r²SCAN+D3(BJ) gives vanadium tin platinum sulfide (VSnPt2S8) in P3m1 a net magnetic moment of 0.09 μB/atom. r2SCAN meta-GGA gives cobalt nickel nitride (Co4Ni4N) in I4/mmm (+3.6% [001] uniaxial strain) a net magnetic moment of 1.05 μB/atom. HSEsol predicts that intermetallic Co2AgCu in I-4m2 (remark: doubtful: the cells may be in different spin or electronic states, so their differences needn't come from the stated change) has a net magnetic moment of 0.99 μB/atom. r2SCAN meta-GGA predicts that Pt10CoNi in P2/m (remark: not the ground state; doubtful) has a net magnetic moment of 0.44 μB/atom. DFT (PBEsol) predicts that intermetallic MnCu2 in Immm has a net magnetic moment of 1.22 μB/atom. SOGGA gives cobalt nickel boride (CoNi7B4) in Amm2 (-1% [001] uniaxial strain) a net magnetic moment of 0.06 μB/atom. Hartree-Fock predicts that rubidium titanium selenide (RbTiSe2) in C2/c has a net magnetic moment of 0.25 μB/atom. HISS gives titanium ruthenium germanide (TiRu6Ge6) in P6/mmm (cell parameters taken from TiCo6Ge6) a net magnetic moment of 0.33 μB/atom.